r²SCAN+rVV10 with HSE06 band edges predicts that a HfS2/MoS2 heterobilayer (remark: this method failed a lab check: barrier for holes) has a valence-band edge of MoS2 above that of HfS2 of 0.630 eV.

r²SCAN+rVV10 with HSE06 band edges gives a Mo0.75W0.25Te2/GaS heterobilayer (remark: this method failed a lab check: barrier for holes) a valence-band edge of GaS above that of Mo0.75W0.25Te2 of -1.84 eV.

r²SCAN+rVV10 with HSE06 band edges predicts that a Mg(OH)2/SnSe heterobilayer (remark: this method failed a lab check: barrier for holes) has a valence-band edge of SnSe above that of Mg(OH)2 of 1.10 eV.

r²SCAN+rVV10 with HSE06 band edges predicts that a MoSi2N4/phosphorene heterobilayer (remark: this method failed a lab check: barrier for holes) has a valence-band edge of phosphorene above that of MoSi2N4 of 0.604 eV.

r²SCAN+rVV10 with HSE06 band edges predicts that a Mo0.5W0.5S2/PtS2 heterobilayer (remark: this method failed a lab check: barrier for holes) has a valence-band edge of PtS2 above that of Mo0.5W0.5S2 of -0.832 eV.

r²SCAN+rVV10 with HSE06 band edges gives a BN/CdI2 heterobilayer (remark: this method failed a lab check: barrier for holes) a valence-band edge of CdI2 above that of BN of 0.0434 eV.

r²SCAN+rVV10 with HSE06 band edges predicts that MgBr2 on SnS2 (remark: this method failed a lab check: barrier for holes) has a valence-band edge of SnS2 above that of MgBr2 of 0.680 eV.

r²SCAN+rVV10 with HSE06 band edges gives a MoSSe/MoTe2 heterobilayer (remark: this method failed a lab check: barrier for holes) a valence-band edge of MoTe2 above that of MoSSe of 0.506 eV.